Simulation summary

According to DFT (PBEsol), Zn/Ta co-substituted rutile TiO2 (2 Zn and 4 Ta per 12 f.u., each replacing one Ti) (lowest arrangement found, stress-free, space group Cmm2) (remark: not checked against measurements) has a calculated bandgap of 2.2 eV.
At the HSE06 on r²SCAN+rVV10 geometries level, HfO2:(Ga,Ta) in the polar Pca2₁ phase, on 12.5% and 12.5% of cation sites respectively (no applied stress, Hf24Ga4Ta4O64 quasirandom supercell (one configuration), homogeneous reversal via polar-spacer layer interchange) shows a calculated bandgap (at the transition state) of 5.5 eV.
According to DD-PBE0 on r²SCAN+rVV10 geometries, perovskite CaTiO3 with 1 Sn for Ti in 8 formula units (stress-free, space group P1) (remark: not checked against measurements) has a calculated bandgap of 4.1 eV.
According to DFT (r2SCAN), h-BN-like GaN with 33.3% In substitution on the cation sublattice, layers constrained to be planar (fully relaxed, single Ga32In16N48 SQS) (remark: the same calculation in HSE06 missed its lab check) has a calculated bandgap (counting any defect levels) of 1.1 eV.